In2TaNbP4Br4, sheet
functional: DFT (PBE)
enthalpy of mixing from the two-dimensional end members InNbP₂Br₂ and InTaP₂Br₂ of the same structure type: -0.785 meV/atom